Compound, Symmetry, System, Theory, Remark, Work function [eV]
ordered YAs₀.₅Sb₀.₅, -, "(11-20) film, roughly 8 angstroms thick, using the ordered phase's crystallographic axes, outermost yttrium atoms replaced by lutetium", DFT (PBEsol), -, 4.1
SrZnGa, Imm2, "(100) surface, 4.6 Å film", HSE06 hybrid DFT, -, 2.8
Cr₂RhN, R3m, "(112̄0) face, 5.4 Å thick film", r2SCAN+rVV10, doubtful, 4.4
PtAu₃, I4/mmm, "(100) face, 6.2 Å thick film", r2SCAN meta-GGA, -, 5.3
LaPTe, Pnma, "(010) face, 6.0 Å thick film", DFT (PBEsol), -, 4.0
Ag2PO4, Fddd, "(001) surface, 14.8 Å film", HSEsol, -, 8.0
AuCu₅, Cmmm, "(010) face, 11.0 Å thick film", r2SCAN+D3(BJ)+SOC, -, 4.6
Ag₂Cu₃Al, -, "(001) film, roughly 13 angstroms thick, using the ordered phase's crystallographic axes, outermost silver atoms replaced by nickel", HSE06 hybrid DFT, -, 4.5